DFT results

## Hg7S5Se2 (space group #160)
PET-OMAD-S (machine-learned potential) results
lowest optical phonon at the zone centre (negative if imaginary): 13.75 cm⁻¹

## YScAl4 (space group F-43m)
PBEsol results
Poisson's ratio (Hill average): 0.197
longitudinal speed of sound in a polycrystal: 7.059 km/s
transverse speed of sound in a polycrystal: 4.337 km/s
elastic Debye temperature: 535.6 K

## CuYGeS4 (space group #82)
HSE06 results
calculated smallest direct gap: 2.084 eV

## KRhTe2 (space group #166)
PBEsol results
volume: 27.4 Å³/atom

## ScGe2TaO8 (space group #119)
mTASK results
remark: doubtful
hole mass (harmonic mean over directions): 3.128 m_e

## Zr4PdAu (space group #123)
PET-OMat-S (machine-learned potential) results
remark: without LO-TO splitting
highest zone-center phonon: 200 cm-1

## SrMgCu (space group #129)
HISS results
calculated band gap: 0.00 eV

## KTlGe2Br6 (space group #146)
r²SCAN results
volume: 36.2 Å³/atom

## CdMg2SeTe2 (space group #21)
r²SCAN results
hole mass (harmonic mean over directions): 0.459 m_e

## rhombohedral LaGaO3 (space group #167)
HISS results
calculated band gap: 6.77 eV
lab value: LaGaO3 (orthorhombic perovskite, Pnma): band gap 4.4 eV

## CaNiAgSi2 (space group #119)
HSE06 results
density of states within about 0.2 eV of the Fermi level: 0.373 states/eV per atom
shear modulus (Hill average): 43.48 GPa
Young's modulus (Hill average): 113.7 GPa
elastic constant C11: 156.5 GPa
elastic constant C12: 46.52 GPa
elastic constant C13: 80.38 GPa

## Sr5MgO6 (space group #12), +3% equibiaxial strain in (100)
r²SCAN results
volume: 16.5 Å³/atom

## Ta2Mn3Be (space group #166)
OFR2 results
volume: 12.3 Å³/atom

## Li2Tl2STe3 (space group #5)
SCAN results
calculated smallest direct gap: 0.858 eV

## Cu2ZrCl6 (space group #148)
r2SCAN+D3(BJ) results
formation energy: -1.44 eV/atom

## chalcopyrite CdSnP2 (space group I-42d), +6.75% shear strain between [001] and [100]
r²SCAN results
energy relative to the unstrained cell: 15.64 meV/atom
shear stress: 2.910 GPa

## Sr2TeBr2 (space group #12)
AFQMC results
cohesive energy: 3.947 eV/atom

## Nb2TaMo (space group #225)
SevenNet-0 (machine-learned potential) results
bulk modulus: 203 GPa

## In2BiSbSe4Te2 (space group Cm)
r2SCAN+D3(BJ) results
remark: without LO-TO splitting
highest zone-center phonon: 189 cm-1

## NaLaHf2O6 (space group R3)
PBEsol results
remark: doubtful
electron effective mass: 2.11 m_e

## MgTiPtPd (space group #216)
HSE06 results
formation energy: -0.87 eV/atom

## GaAl3Sb3As (space group #25), -0.75% equibiaxial strain in (100)
PBEsol results
remark: without LO-TO splitting
highest zone-center phonon: 345 cm-1

## Zr2CoNi (space group #11)
optB88-vdW results
density of states within about 0.2 eV of the Fermi level: 0.844 states/eV per atom

## Cd2PbS2Te (space group #44)
PBEsol results
remark: doubtful: it relaxed to a cell whose proportions differ from the given one's by over 8%
volume: 28.3 Å³/atom